According to r2SCAN meta-GGA, the (100) surface of Y2PdGe in P21/m (10.8 Å film) has an E_vac − EF of 3.04 eV.